{"compound": "MgLaNi2Ga2", "space_group": "P-3m1", "system": "+0.8% biaxial strain in the (0001) plane", "method": "SevenNet-l3i5 (machine-learned potential)", "energy relative to the unstrained cell [meV/atom]": 1.155, "mean in-plane stress, positive in tension [GPa]": 1.273}
{"compound": "monoclinic ordered Zn0.5Cd0.5Sn2O3", "space_group": "Pm, monoclinic", "method": "PBEsol", "formation energy [eV per atom]": -1.20}
{"compound": "tetragonal CdAgCsSe2", "space_group": "I-4m2, tetragonal", "method": "HSE06", "volume [Å³ per atom]": 29.7}
{"compound": "rhombohedral ordered WS1.5Se0.5", "space_group": "R3m, rhombohedral", "system": "R3m ordering, 5% unlike pairs", "method": "rVV10", "formation energy [eV per atom]": -0.78}
{"compound": "monoclinic Al8PtCuGd2Ge4", "space_group": "C2/m, monoclinic", "method": "PBEsol", "density of states within about 0.4 eV of the Fermi level [states/eV per atom]": 0.440, "spin polarisation near the Fermi level [%]": -50.81, "largest spin moment on one atom [μB]": 6.962}
{"compound": "trigonal Al2GaP3", "space_group": "P3m1, trigonal", "system": "under uniaxial strain of -0.8% in the [0001] direction", "method": "GW (G0W0@PBE)", "computed band gap [eV]": 2.21}
{"compound": "tetragonal ScCuMg2S4", "space_group": "I-42m, tetragonal", "method": "r2SCAN-L", "computed band gap [eV]": 2.07}
{"compound": "monoclinic Mg5CaSe6", "space_group": "C2/m, monoclinic", "system": "biaxially strained by +1.6% in the (100) plane", "method": "PBEsol", "volume [Å³ per atom]": 21.5}
{"compound": "orthorhombic Al3B3N4As2", "space_group": "Amm2, orthorhombic", "method": "optB88-vdW", "density of states within about 0.4 eV of the Fermi level [states/eV per atom]": 0.134}
{"compound": "tetragonal ordered Cs0.25Rb0.25K0.5CaBi", "space_group": "I4mm, tetragonal", "system": "lattice fixed to that of CsRbK2Ca4Sb4", "method": "SCAN0", "computed smallest direct gap [eV]": 2.474}
{"compound": "CaIrGaSn", "space_group": "Cmc21", "method": "r²SCAN", "lattice constant a [Å]": 4.274, "lattice constant b [Å]": 10.61, "lattice constant c [Å]": 7.283, "density [g/cm³]": 8.462, "mean distance to the nearest neighbour [Å]": 2.722, "shortest distance from Ga to its first shell of neighbours [Å]": 2.609}
{"compound": "orthorhombic TlHg2CsTe4", "space_group": "I222, orthorhombic", "method": "PBEsol", "transverse speed of sound in a polycrystal [km/s]": 0.971, "elastic Debye temperature [K]": 95.13}
{"compound": "tetragonal PbAu4", "space_group": "I4/m, tetragonal", "method": "BEEF-vdW", "volume [Å³ per atom]": 21.3}
{"compound": "t-zirconium dioxide", "method": "r²SCAN", "remark": "doubtful: it includes the strain energy of another functional's geometry", "energy relative to the Pca21 structure [meV/atom]": 10.07}
{"compound": "HgInPSe", "space_group": "R3m", "method": "PET-OMat-S (machine-learned potential)", "formation energy [eV per atom]": -0.22}
{"compound": "hexagonal chromium(II) sulfide", "space_group": "P63/mmc, hexagonal", "measured": "CrS (monoclinic, C2/c): ordered moment = 3.4 μB (for Cr, neutron diffraction)", "method": "r²SCAN", "remark": "not the ground state", "elastic constant C12 [GPa]": 81.80, "elastic constant C13 [GPa]": 47.01, "elastic constant C33 [GPa]": 171.7, "elastic constant C44 [GPa]": 20.17, "largest spin moment on one atom [μB]": 3.832, "Poisson's ratio (Hill average)": 0.364}
{"compound": "cubic AlPt3", "system": "biaxially strained by +0.8% in the (110) plane", "method": "vdW-DF3-opt2", "volume [Å³ per atom]": 15.0}
{"compound": "MgCd2Zn3S6", "space_group": "P3m1", "system": "+2% biaxial strain in the (11-20) plane, other dimensions held", "method": "GW (G0W0@PBE)", "computed smallest direct gap [eV]": 2.309}
{"compound": "orthorhombic In5La4S13", "space_group": "Pbam, orthorhombic", "method": "PBEsol", "density of states within about 0.4 eV of the Fermi level [states/eV per atom]": 0.164, "shear modulus (Hill average) [GPa]": 24.49, "Young's modulus (Hill average) [GPa]": 65.94, "Poisson's ratio (Hill average)": 0.346, "longitudinal speed of sound in a polycrystal [km/s]": 4.534, "transverse speed of sound in a polycrystal [km/s]": 2.198}
{"compound": "LaAgOSe", "space_group": "P4/nmm", "method": "LDA", "hole mass (harmonic mean over directions) [m_e]": 0.414}
{"compound": "monoclinic HgAg2SiSTe3", "space_group": "Cm, monoclinic", "method": "TASK", "hole mass (harmonic mean over directions) [m_e]": 0.267}
{"compound": "hexagonal Pt2Te", "space_group": "P63/mmc, hexagonal", "method": "SevenNet-l3i5 (machine-learned potential)", "bulk modulus [GPa]": 145}
{"compound": "PbMg2S3", "space_group": "P3m1", "method": "r²SCAN", "volume [Å³ per atom]": 26.2}
{"compound": "triclinic ordered LuTa0.5Nb0.5O4", "space_group": "P-1, triclinic", "method": "PBEsol", "formation energy [eV per atom]": -3.28}